Computed values

When O5 Sb1 V1 (C2/c) is calculated with r²SCAN+rVV10, the calculated smallest direct band-gap energy Eg,dir is 2.50 eV. We ran HSE06 on B2 Cs1 Hf1 O9 Rb1 W1 (P2₁) and found that its calculated smallest direct band-gap energy Eg,dir is 5.78 eV. When Al1 Ba1 Ga3 N6 Th1 (P1) is calculated with PBEsol, the volume is 13.9 Å3/atom. We ran r²SCAN+U on Co1 Cs1 Ni2 O6 (Cmcm) and found that its calculated energy gap is 1.85 eV.